Relaxed structures from a DFT study of these cases:
- a Si vacancy with added 3 H near the interface of Si3N4 on Si(001)
- a Si vacancy near the interface of Si3N4 on Si(001)

They can include metastable forms and reference structures, such as a clean host or a free molecule. Learned potentials proposed many of the starting structures, and made any amorphous part.

A periodic cell (H21N72Si162, net moment 1 μB), relaxed in r2SCAN:
255
Lattice="11.5491 0 0 0 11.5491 0 0.5542 0.4135 28.1478" pbc="T T T"
N 6.868 3.537 0.025
Si 6.572 8.957 0.044
N 11.412 5.035 0.082
N 6.573 10.645 0.127
H 0.116 6.001 0.255
N 4.044 3.941 0.458
N 4.169 0.232 0.575
Si 9.725 0.468 0.787
Si 9.935 4.57 0.977
Si 9.726 8.473 0.971
Si 2.487 3.47 1.136
Si 5.645 3.809 1.206
Si 2.56 11.529 1.238
Si 2.821 7.744 1.313
Si 5.659 11.427 1.411
Si 5.214 7.85 1.541
Si 9.977 2.386 2.206
Si 2.133 5.681 2.324
Si 9.779 6.406 2.367
Si 5.888 5.824 2.493
Si 9.637 10.223 2.47
Si 5.999 1.935 2.57
Si 2.172 9.652 2.57
Si 2.275 1.823 2.698
Si 5.722 9.693 2.925
Si 8.043 2.194 3.708
Si 0.198 6.084 3.68
Si 0.106 9.914 3.75
Si 0.21 2.181 3.773
Si 7.875 6.076 3.751
Si 3.97 5.797 3.871
Si 7.831 9.877 3.939
Si 4.153 1.959 4.046
Si 3.845 9.76 4.213
Si 0.19 4.145 5.092
Si 7.934 4.114 5.099
Si 0.179 7.955 5.115
Si 0.172 0.259 5.17
Si 7.896 0.306 5.202
Si 7.855 7.913 5.217
Si 4.051 3.959 5.287
Si 3.955 7.725 5.303
Si 4.009 0.153 5.48
Si 2.067 4.072 6.547
Si 6.025 4.072 6.542
Si 9.834 4.111 6.494
Si 9.818 7.892 6.511
Si 9.815 0.23 6.564
Si 2.026 7.882 6.593
Si 5.936 7.873 6.578
Si 2.014 0.242 6.667
Si 6.019 0.226 6.663
Si 9.817 2.203 7.881
Si 2.056 5.974 7.944
Si 5.973 5.973 7.942
Si 9.819 6.004 7.914
Si 2.069 9.807 7.946
Si 5.979 9.795 7.945
Si 9.814 9.81 7.881
Si 2.039 2.194 7.963
Si 5.983 2.189 7.956
Si 4.011 2.202 9.265
Si 7.921 2.204 9.283
Si 11.683 2.206 9.318
Si 4.012 6.01 9.268
Si 7.895 6.009 9.29
Si 11.713 5.993 9.322
Si 4.023 9.828 9.27
Si 7.915 9.784 9.275
Si 11.698 9.793 9.293
Si 7.925 0.218 10.533
Si 4.021 0.236 10.563
Si 11.694 0.215 10.564
Si 4.001 4.117 10.651
Si 7.895 4.124 10.681
Si 11.71 4.117 10.716
Si 4.019 7.912 10.669
Si 7.893 7.898 10.7
Si 11.717 7.898 10.714
Si 5.994 0.264 11.835
Si 2.072 0.255 11.882
Si 9.802 11.701 11.937
Si 5.926 4.167 11.996
Si 5.94 7.955 12.047
Si 9.798 4.096 12.079
Si 2.109 4.165 12.059
Si 9.799 7.81 12.094
Si 2.11 7.96 12.076
Si 2.011 2.153 13.242
Si 6.021 2.166 13.185
Si 9.801 2.076 13.256
Si 9.796 9.787 13.327
Si 2.092 9.977 13.338
Si 5.965 9.987 13.281
Si 5.938 6.042 13.457
Si 2.098 6.062 13.51
Si 9.808 5.928 13.591
H 3.123 2.119 14.221
H 4.902 2.115 14.153
Si 7.881 2.015 14.53
Si 11.69 2.03 14.59
Si 4.05 10.416 14.599
Si 7.867 9.765 14.658
Si 11.705 9.798 14.689
Si 4.038 6.386 14.834
Si 7.802 5.852 14.908
Si 11.78 5.931 14.985
H 4.053 5.369 15.945
Si 4.128 8.541 15.932
Si 7.844 11.714 15.94
Si 11.635 11.718 16.012
Si 7.85 3.729 16.082
Si 11.763 3.778 16.115
Si 7.777 7.876 16.113
Si 11.838 7.989 16.222
Si 4.019 0.526 16.4
Si 4.005 2.86 16.879
H 9.605 9.787 17.148
Si 9.69 0.674 17.304
Si 9.806 3.159 17.283
Si 9.738 8.296 17.299
Si 2.344 8.667 17.396
Si 5.927 8.512 17.454
Si 6.081 11.623 17.5
Si 1.935 11.723 17.471
Si 6.249 3.045 17.722
Si 1.773 3.135 17.819
N 6.155 10.052 18.258
N 2.053 10.186 18.302
N 2.766 7.389 18.51
N 6.493 1.423 18.56
N 1.449 1.514 18.56
H 6.317 6.518 18.615
N 5.639 7.277 18.64
N 9.809 3.969 18.891
H 11.595 7.124 18.877
N 6.675 4.255 18.956
N 1.35 4.422 18.965
H 6.908 9.998 18.958
N 4.032 5.039 19.419
Si 4.177 6.772 19.364
Si 9.881 11.132 19.446
Si 1.362 7.282 19.523
N 11.091 9.869 19.484
Si 9.791 8.685 19.615
Si 8.245 4.031 19.712
Si 11.333 4.196 19.784
Si 1.205 10.098 19.834
Si 0.68 1.287 20.142
N 8.691 10.03 20.114
Si 5.377 4.233 20.176
Si 6.488 1.625 20.292
Si 2.495 4.834 20.254
N 10.574 0.793 20.383
H 9.96 1.573 20.6
N 1.618 8.669 20.551
N 5.13 2.632 20.694
N 7.851 2.606 20.692
N 0.456 2.866 20.696
N 1.771 6.278 20.793
H 4.016 10.223 20.884
N 1.544 11.472 20.87
N 9.294 7.736 20.996
N 8.404 5.04 21.11
H 6.1 8.585 21.119
N 4.172 7.135 21.151
N 10.968 5.051 21.279
Si 2.591 7.677 21.52
N 6.023 0.515 21.558
N 5.794 5.048 21.648
H 6.532 5.737 21.568
Si 8.338 9.18 21.613
Si 9.613 6.135 21.695
N 3.11 4.328 21.807
N 6.615 9.165 21.781
N 3.994 10.368 21.895
Si 8.3 3.599 22.047
Si 11.252 3.484 22.079
Si 4.89 1.753 22.166
Si 4.306 5.667 22.194
Si 2.653 11.436 22.249
Si 5.705 10.53 22.325
N 3.174 1.538 22.371
N 9.787 2.802 22.441
H 11.606 8.75 22.483
Si 2.515 3.074 22.843
H 11.035 11.555 22.805
N 11.319 7.958 23.046
N 2.43 8.051 23.107
N 0.833 3.021 23.235
N 8.976 9.527 23.233
N 9.31 6.403 23.431
N 5.449 2.014 23.82
N 7.98 3.804 23.755
Si 9.833 8.074 23.835
N 2.114 10.81 23.827
N 10.907 11.512 23.817
N 8.231 0.933 23.867
Si 9.102 2.409 23.946
N 4.241 5.926 23.899
Si 1.116 7.407 23.925
N 6.06 10.799 24.026
N 1.373 5.764 24.073
Si 9.242 11.071 24.18
H 4.456 7.902 24.252
Si 2.682 9.216 24.32
Si 6.595 0.862 24.447
N 3.099 3.511 24.374
H 0.615 5.249 24.513
Si 8.406 5.325 24.5
Si 2.843 5.186 24.731
N 4.314 8.801 24.704
Si 0.815 11.523 24.78
Si 11.986 2.724 24.855
N 7.058 6.303 24.894
Si 5.512 5.632 25.013
N 10.28 2.491 25.111
Si 4.484 2.785 25.07
N 1.415 8.405 25.325
Si 5.564 9.751 25.309
N 1.306 1.471 25.538
N 10.11 8.388 25.559
N 5.253 4.133 25.789
N 11.957 4.077 25.9
N 8.826 10.831 25.859
N 9.136 4.891 26.029
N 6.586 1 26.19
N 11.91 10.695 26.151
N 3.938 1.723 26.316
Si 10.321 3.722 26.269
N 6.992 8.837 26.292
Si 11.68 9.019 26.266
Si 8.833 9.219 26.358
N 2.824 5.334 26.472
Si 6.775 7.073 26.451
N 4.756 10.567 26.54
N 5.199 6.517 26.562
Si 2.319 1.713 26.94
Si 5.048 0.627 27.003
H 4.036 10.036 27.012
Si 8.016 11.938 27.03
Si 4.449 5.061 27.062
Si 1.428 4.576 27.151
H 10.292 3.274 27.659
Si 8.595 5.091 27.691
N 7.794 6.586 27.7
Si 12.013 11.07 27.825
N 9.047 1.339 27.89
N 2.067 3.183 27.932
H 2.997 8.349 28.031
N 11.619 9.239 28.034
N 2.05 11.883 27.998
H 7.759 2.982 28.116
H 8.385 7.318 28.083
N 8.853 9.001 28.067

A periodic cell (H21N72Si162, charge -1), relaxed in r2SCAN:
255
Lattice="11.5491 0 0 0 11.5491 0 0.5542 0.4135 28.1478" pbc="T T T"
N 6.866 3.534 0.024
Si 6.571 8.953 0.045
N 11.408 5.032 0.077
N 6.57 10.641 0.124
H 0.122 5.992 0.265
N 4.043 3.938 0.454
N 4.167 0.228 0.572
Si 9.722 0.462 0.791
Si 9.933 4.566 0.976
Si 9.726 8.467 0.97
Si 2.485 3.47 1.137
Si 5.644 3.807 1.207
Si 2.558 11.528 1.238
Si 2.82 7.742 1.319
Si 5.656 11.423 1.411
Si 5.213 7.846 1.544
Si 9.974 2.38 2.21
Si 2.132 5.679 2.329
Si 9.776 6.4 2.369
Si 5.886 5.82 2.497
Si 9.635 10.215 2.472
Si 5.996 1.932 2.572
Si 2.171 9.652 2.575
Si 2.273 1.821 2.699
Si 5.721 9.691 2.928
Si 8.039 2.19 3.715
Si 0.195 6.079 3.686
Si 0.208 2.177 3.778
Si 7.873 6.071 3.756
Si 0.105 9.91 3.757
Si 3.969 5.794 3.878
Si 7.829 9.873 3.945
Si 4.15 1.955 4.051
Si 3.845 9.757 4.219
Si 0.19 4.141 5.1
Si 7.932 4.11 5.108
Si 0.176 7.949 5.122
Si 0.171 0.256 5.179
Si 7.895 0.301 5.211
Si 7.851 7.907 5.225
Si 4.048 3.955 5.296
Si 3.951 7.721 5.313
Si 4.007 0.149 5.488
Si 9.834 4.107 6.503
Si 9.814 7.884 6.519
Si 9.815 0.228 6.576
Si 2.065 4.066 6.559
Si 6.023 4.067 6.553
Si 2.021 7.875 6.604
Si 5.932 7.866 6.592
Si 2.013 0.239 6.679
Si 6.017 0.222 6.673
Si 9.823 2.203 7.896
Si 9.822 5.997 7.929
Si 9.816 9.803 7.888
Si 2.039 2.19 7.98
Si 5.979 2.184 7.969
Si 2.05 5.967 7.958
Si 5.966 5.964 7.959
Si 2.063 9.801 7.956
Si 5.973 9.791 7.958
Si 4.011 2.196 9.286
Si 7.921 2.204 9.291
Si 11.685 2.205 9.342
Si 4.003 5.992 9.288
Si 7.893 5.999 9.302
Si 11.712 5.972 9.346
Si 4.014 9.829 9.285
Si 7.916 9.78 9.28
Si 11.695 9.795 9.309
Si 7.932 0.214 10.536
Si 3.99 0.231 10.588
Si 11.713 0.213 10.587
Si 3.975 4.105 10.684
Si 7.895 4.118 10.703
Si 4.01 7.905 10.676
Si 7.893 7.894 10.708
Si 11.719 7.891 10.719
Si 11.743 4.104 10.76
Si 5.993 0.265 11.819
Si 2.06 0.345 11.942
Si 9.806 11.709 11.943
Si 5.916 4.155 12.007
Si 2.12 4.049 12.148
Si 9.807 4.077 12.091
Si 9.801 7.807 12.103
Si 2.105 7.948 12.089
Si 5.935 7.952 12.051
Si 5.977 2.149 13.193
Si 9.819 2.068 13.291
Si 9.801 9.79 13.328
Si 2.086 9.995 13.31
Si 5.965 9.993 13.272
Si 2.305 2.106 13.47
Si 2.108 6.031 13.509
Si 5.931 6.039 13.467
Si 9.814 5.919 13.594
H 4.717 2.061 13.997
Si 7.857 2.008 14.523
Si 11.79 2.024 14.528
Si 4.041 10.453 14.571
Si 7.866 9.769 14.652
Si 11.716 9.807 14.688
Si 4.034 6.458 14.838
Si 7.804 5.849 14.906
Si 11.79 5.92 14.987
H 4.01 3.62 15.529
Si 4.129 8.598 15.913
Si 7.83 11.713 15.942
Si 11.644 11.742 15.993
Si 7.845 3.722 16.077
Si 11.764 3.75 16.089
H 4.074 5.601 16.053
Si 7.774 7.878 16.107
Si 11.84 7.988 16.211
Si 4.016 0.521 16.367
Si 4.008 2.858 16.796
H 9.61 9.787 17.154
Si 9.692 0.671 17.285
Si 9.808 3.151 17.265
Si 9.74 8.294 17.288
Si 5.923 8.521 17.444
Si 2.346 8.674 17.384
Si 6.06 11.617 17.496
Si 1.941 11.72 17.456
Si 6.236 3.04 17.711
Si 1.781 3.133 17.793
N 6.151 10.05 18.266
N 2.055 10.187 18.301
N 2.77 7.395 18.504
N 6.47 1.422 18.559
N 1.477 1.516 18.557
H 6.305 6.511 18.581
N 5.638 7.278 18.63
N 9.813 3.964 18.882
H 11.595 7.123 18.872
H 6.92 9.998 18.947
N 6.675 4.252 18.952
N 1.357 4.418 18.956
N 4.035 5.043 19.42
Si 4.178 6.776 19.355
Si 9.884 11.133 19.425
Si 1.365 7.285 19.512
N 11.092 9.866 19.482
Si 9.793 8.683 19.604
Si 8.247 4.026 19.698
Si 11.337 4.193 19.769
Si 1.206 10.097 19.825
Si 0.691 1.288 20.125
N 8.696 10.031 20.109
Si 5.382 4.237 20.171
Si 2.495 4.835 20.243
Si 6.484 1.625 20.282
N 10.583 0.793 20.363
N 1.616 8.669 20.548
H 9.97 1.579 20.559
N 5.13 2.638 20.695
N 7.851 2.602 20.684
N 0.46 2.864 20.689
N 1.771 6.279 20.784
H 4.012 10.212 20.883
N 1.545 11.471 20.867
N 9.297 7.736 20.992
N 8.404 5.036 21.1
N 4.173 7.137 21.148
H 6.108 8.601 21.097
N 10.969 5.048 21.271
Si 2.589 7.675 21.511
N 6.021 0.518 21.556
N 5.795 5.05 21.648
H 6.532 5.741 21.565
Si 8.342 9.182 21.602
Si 9.613 6.132 21.684
N 3.107 4.331 21.804
N 6.617 9.167 21.775
N 3.995 10.368 21.893
Si 8.3 3.596 22.035
Si 11.253 3.481 22.067
Si 4.89 1.755 22.161
Si 4.305 5.668 22.186
Si 2.652 11.436 22.24
Si 5.705 10.531 22.317
N 3.174 1.538 22.368
N 9.788 2.8 22.435
H 11.604 8.731 22.457
Si 2.514 3.076 22.835
H 11.034 11.556 22.801
N 11.318 7.956 23.044
N 2.429 8.049 23.102
N 0.831 3.023 23.23
N 8.975 9.526 23.229
N 9.307 6.4 23.424
N 7.98 3.802 23.746
N 5.447 2.012 23.818
Si 9.831 8.072 23.827
N 2.114 10.81 23.823
N 10.906 11.511 23.812
N 8.23 0.931 23.864
Si 9.102 2.408 23.937
N 4.239 5.924 23.895
Si 1.116 7.407 23.92
N 6.06 10.797 24.022
N 1.371 5.764 24.072
H 4.455 7.902 24.243
Si 9.241 11.068 24.175
Si 2.681 9.216 24.312
Si 6.594 0.861 24.443
N 3.097 3.509 24.37
H 0.612 5.248 24.508
Si 8.405 5.322 24.492
Si 2.842 5.185 24.727
N 4.312 8.799 24.699
Si 11.985 2.724 24.848
Si 0.814 11.521 24.775
N 7.057 6.298 24.89
Si 5.51 5.629 25.007
N 10.279 2.489 25.104
Si 4.481 2.783 25.066
N 1.414 8.405 25.32
Si 5.563 9.749 25.303
N 1.304 1.47 25.535
N 10.108 8.385 25.553
N 5.251 4.13 25.786
N 11.955 4.074 25.898
N 8.824 10.827 25.855
N 9.133 4.887 26.023
N 11.908 10.695 26.147
N 6.585 0.997 26.187
N 3.936 1.721 26.313
Si 10.318 3.718 26.264
N 6.99 8.833 26.287
Si 11.678 9.018 26.261
Si 6.774 7.07 26.446
Si 8.831 9.216 26.354
N 2.822 5.331 26.469
N 4.754 10.565 26.534
N 5.198 6.513 26.558
Si 2.317 1.711 26.938
Si 5.046 0.624 27.001
H 4.037 10.032 27.009
Si 8.015 11.934 27.028
Si 1.426 4.573 27.148
Si 4.448 5.058 27.059
H 10.287 3.267 27.653
Si 8.594 5.086 27.688
N 7.794 6.582 27.693
Si 12.01 11.068 27.823
N 9.047 1.333 27.889
N 2.067 3.181 27.929
H 2.997 8.348 28.035
N 11.616 9.236 28.029
N 2.049 11.88 27.995
H 7.758 2.979 28.118
H 8.382 7.314 28.08
N 8.852 8.997 28.063

A periodic cell (H21N72Si162, charge -1), relaxed in r2SCAN:
255
Lattice="11.5491 0 0 0 11.5491 0 0.5542 0.4135 28.1478" pbc="T T T"
N 6.868 3.535 0.024
Si 6.571 8.953 0.04
N 11.412 5.033 0.08
N 6.575 10.641 0.127
H 0.116 5.999 0.253
N 4.043 3.94 0.455
N 4.169 0.23 0.574
Si 9.725 0.465 0.786
Si 9.934 4.568 0.973
Si 9.726 8.47 0.967
Si 2.486 3.468 1.134
Si 5.644 3.808 1.204
Si 2.56 11.528 1.237
Si 2.822 7.743 1.315
Si 5.659 11.424 1.41
Si 5.216 7.849 1.541
Si 9.977 2.384 2.205
Si 2.134 5.68 2.324
Si 9.779 6.403 2.366
Si 5.888 5.821 2.493
Si 9.637 10.219 2.469
Si 5.999 1.933 2.569
Si 2.173 9.652 2.572
Si 2.275 1.822 2.697
Si 5.722 9.692 2.926
Si 8.042 2.193 3.709
Si 0.198 6.081 3.68
Si 0.21 2.179 3.774
Si 7.875 6.073 3.75
Si 0.106 9.912 3.752
Si 3.971 5.795 3.872
Si 7.831 9.875 3.94
Si 4.153 1.958 4.047
Si 3.846 9.759 4.216
Si 0.191 4.144 5.094
Si 7.935 4.112 5.101
Si 0.18 7.952 5.116
Si 0.173 0.258 5.172
Si 7.896 0.304 5.204
Si 7.855 7.909 5.217
Si 4.051 3.958 5.291
Si 3.955 7.723 5.306
Si 4.01 0.152 5.483
Si 6.026 4.071 6.546
Si 9.835 4.11 6.497
Si 9.817 7.887 6.511
Si 9.815 0.229 6.567
Si 2.067 4.071 6.551
Si 2.026 7.879 6.596
Si 5.938 7.87 6.581
Si 2.015 0.24 6.671
Si 6.02 0.224 6.667
Si 9.818 2.203 7.886
Si 5.974 5.972 7.949
Si 9.82 6.002 7.921
Si 5.981 9.793 7.949
Si 9.813 9.806 7.879
Si 2.04 2.193 7.969
Si 5.984 2.187 7.962
Si 2.057 5.972 7.951
Si 2.069 9.804 7.95
Si 4.012 2.201 9.272
Si 7.922 2.205 9.29
Si 11.683 2.206 9.325
Si 4.013 6.009 9.275
Si 7.896 6.008 9.299
Si 11.714 5.992 9.33
Si 4.024 9.824 9.275
Si 7.918 9.782 9.278
Si 11.695 9.788 9.293
Si 7.927 0.215 10.536
Si 4.02 0.233 10.567
Si 11.689 0.209 10.561
Si 4.003 4.116 10.659
Si 7.894 4.123 10.694
Si 11.714 4.116 10.727
Si 4.02 7.911 10.679
Si 7.893 7.899 10.709
Si 11.72 7.899 10.722
Si 5.997 0.261 11.836
Si 2.063 0.249 11.876
Si 9.802 11.701 11.943
Si 5.924 4.167 12.011
Si 9.801 4.092 12.09
Si 2.115 4.164 12.072
Si 9.801 7.806 12.104
Si 2.111 7.963 12.089
Si 5.942 7.96 12.059
Si 2.019 2.14 13.237
Si 6.016 2.159 13.189
Si 9.806 2.073 13.271
Si 9.798 9.786 13.333
Si 2.109 9.985 13.348
Si 5.95 9.994 13.293
Si 5.934 6.046 13.47
Si 2.106 6.065 13.523
Si 9.809 5.923 13.606
H 3.147 2.098 14.194
H 4.892 2.119 14.153
Si 7.878 2.012 14.536
Si 11.704 2.03 14.598
Si 4.051 10.502 14.625
Si 7.864 9.768 14.658
Si 11.712 9.802 14.69
Si 4.04 6.448 14.842
Si 7.799 5.832 14.92
Si 11.787 5.913 14.997
Si 4.129 8.602 15.912
Si 7.835 11.711 15.95
H 4.056 5.476 15.979
Si 11.648 11.717 16.02
Si 7.82 3.71 16.105
Si 11.794 3.763 16.14
Si 7.774 7.872 16.106
Si 11.846 7.986 16.217
Si 4.022 0.629 16.433
Si 4.003 3.017 16.643
H 9.614 9.783 17.147
Si 9.692 0.678 17.295
Si 9.806 3.161 17.265
Si 9.74 8.291 17.288
Si 5.921 8.518 17.444
Si 2.356 8.678 17.393
Si 6.062 11.624 17.507
Si 1.955 11.731 17.477
Si 6.161 3.025 17.712
Si 1.859 3.117 17.82
N 6.144 10.047 18.263
N 2.063 10.186 18.308
N 2.77 7.396 18.51
N 6.495 1.403 18.575
N 1.446 1.5 18.57
H 6.293 6.494 18.563
N 5.64 7.273 18.627
N 9.809 3.96 18.885
N 6.666 4.243 18.95
H 11.596 7.122 18.877
N 1.361 4.412 18.967
H 6.902 9.993 18.955
N 4.035 5.047 19.429
Si 4.181 6.774 19.357
Si 9.879 11.132 19.434
Si 1.365 7.282 19.518
N 11.091 9.867 19.479
Si 9.795 8.682 19.605
Si 8.238 4.019 19.694
Si 11.34 4.185 19.768
Si 1.206 10.097 19.829
Si 0.673 1.279 20.135
N 8.692 10.024 20.106
Si 5.38 4.23 20.169
Si 2.496 4.835 20.247
Si 6.489 1.619 20.288
N 10.566 0.781 20.393
H 9.953 1.566 20.591
N 1.613 8.669 20.554
N 5.135 2.633 20.705
N 7.852 2.6 20.693
N 0.45 2.856 20.694
N 1.774 6.281 20.792
H 4.01 10.208 20.89
N 1.537 11.466 20.879
N 9.3 7.735 20.993
N 8.402 5.036 21.097
H 6.1 8.585 21.117
N 4.177 7.142 21.151
N 10.97 5.047 21.27
Si 2.592 7.677 21.514
N 6.024 0.515 21.568
N 5.795 5.046 21.65
H 6.531 5.738 21.561
Si 8.339 9.178 21.602
Si 9.612 6.128 21.679
N 3.106 4.331 21.809
N 6.616 9.164 21.781
N 3.993 10.366 21.899
Si 8.297 3.6 22.036
Si 11.251 3.483 22.069
Si 4.891 1.752 22.165
Si 4.307 5.667 22.185
Si 2.65 11.435 22.244
Si 5.705 10.529 22.321
N 3.175 1.536 22.376
N 9.786 2.807 22.443
H 11.606 8.727 22.449
Si 2.513 3.074 22.837
H 11.035 11.558 22.802
N 11.321 7.96 23.047
N 2.431 8.05 23.106
N 0.83 3.023 23.233
N 8.975 9.527 23.229
N 9.307 6.401 23.423
N 5.447 2.011 23.824
N 7.975 3.805 23.751
Si 9.831 8.073 23.824
N 2.115 10.81 23.83
N 10.906 11.512 23.814
N 8.23 0.933 23.869
Si 9.098 2.412 23.941
N 4.239 5.925 23.896
Si 1.117 7.408 23.921
N 6.06 10.795 24.028
N 1.372 5.765 24.073
Si 9.241 11.07 24.174
H 4.454 7.901 24.251
Si 2.681 9.216 24.315
Si 6.593 0.86 24.444
N 3.095 3.509 24.374
H 0.611 5.247 24.502
Si 8.405 5.325 24.491
Si 2.842 5.184 24.726
N 4.311 8.798 24.707
Si 11.982 2.723 24.849
Si 0.814 11.521 24.776
N 7.057 6.301 24.893
Si 5.51 5.63 25.007
N 10.276 2.49 25.109
Si 4.481 2.784 25.067
N 1.415 8.403 25.324
Si 5.561 9.75 25.307
N 1.301 1.47 25.538
N 10.108 8.384 25.553
N 5.251 4.131 25.788
N 11.954 4.075 25.899
N 8.826 10.828 25.857
N 9.134 4.892 26.024
N 11.907 10.694 26.148
N 6.586 0.996 26.191
N 3.936 1.722 26.317
Si 10.318 3.721 26.264
N 6.991 8.834 26.291
Si 11.678 9.016 26.26
Si 6.773 7.07 26.447
Si 8.833 9.216 26.352
N 2.823 5.332 26.47
N 4.756 10.565 26.541
N 5.197 6.515 26.561
Si 2.317 1.711 26.937
Si 5.047 0.626 27.001
H 4.031 10.036 27.007
Si 8.016 11.934 27.027
Si 1.427 4.574 27.147
Si 4.448 5.059 27.058
H 10.284 3.275 27.655
Si 8.594 5.089 27.686
N 7.792 6.583 27.698
Si 12.012 11.067 27.822
N 9.046 1.335 27.89
N 2.065 3.182 27.931
H 2.998 8.35 28.033
N 11.618 9.235 28.031
N 2.05 11.88 27.996
H 7.759 2.98 28.115
H 8.384 7.316 28.079
N 8.853 8.997 28.063
